Calculated properties

| compound | symmetry | system | method | remark | result |
|---|---|---|---|---|---|
| NaCl-type HfC | - | +1% (001) biaxial strain, out-of-plane dimension fixed | PW91 | - | density of states within about 0.2 eV of the Fermi level 0.141 states/eV per atom; energy relative to the unstrained cell 4.667 meV/atom; mean in-plane stress, positive in tension 5.773 GPa |
| YZrS2 | R-3m | under 9 GPa | PBE | - | volume 18.1 Å³ per atom |
| ordered Mg0.25Hg0.25Zn0.5S | P3m1 | - | PET-OMat-S (machine-learned potential) | - | shear modulus (Hill average) 23.74 GPa; Young's modulus (Hill average) 62.77 GPa; elastic constant C11 88.96 GPa; elastic constant C12 44.55 GPa; elastic constant C13 38.05 GPa; elastic constant C33 111.2 GPa |
| BiSbSTe2 | R3m | - | PET-MAD-S 1.6 (machine-learned potential) | doubtful: it includes the strain energy of another functional's geometry | energy of formation -0.22 eV per atom |